DFT results

Task: estimate the r²SCAN result for hexagonal YNi2In3 (P6/mmm, #191).
Answer: main component V_zz of the EFG tensor at Y 3.44 ×10²¹ V/m², η_Q(Y) 0.00, main component V_zz of the EFG tensor at Ni 1.16 ×10²¹ V/m², η_Q(Ni) 0.00, absolute value of the nuclear quadrupole coupling constant of nickel 4.54 MHz and highest nuclear quadrupole resonance frequency of nickel 2.27 MHz

Task: estimate the r²SCAN result for monoclinic Y6As3P2Se (C2/m, #12) (remark: metallic, and in good metals electrons carry most of the heat).
Answer: B/G 1.42, longitudinal elastic wave velocity (v_l) 5.65 km/s, S-wave velocity V_S 3.41 km/s, average speed of sound 3.77 km/s, Debye temperature (Θ_D) 389 K and minimal lattice thermal conductivity (k_min) 0.83 W/m-K